[DFT (r2SCAN)] Ba2MgAl3 [R-3m]: formation energy = -0.19 eV per atom